formula & system & method & remark & standard deviation over samples of the lowest formation energy plus long-range migration barrier, charge +1 [eV] \\
\hline
hydrogen interstitial (H_i) in a-In-Ga-Zn-O with In:Ga:Zn = 3:1:2 & Fermi level at the conduction band minimum, against ½H2 & r²SCAN & a learned potential made the glass; the activation energy is too high, to judge by measurements & 0.12 \\
interstitial H in amorphous In-Ga-O with an In/Ga atomic ratio of 1/1 & Fermi level at the conduction band minimum, against ½H2 & DD-PBE0 & a learned potential made the glass; the activation energy is too high, to judge by measurements & 0.13 \\
interstitial H in amorphous In-Ga-Zn oxide (In:Ga:Zn = 2:3:1) & Fermi level at the conduction band minimum, against ½H2 & HISS & a learned potential made the glass; the activation energy is too high, to judge by measurements & 0.12 \\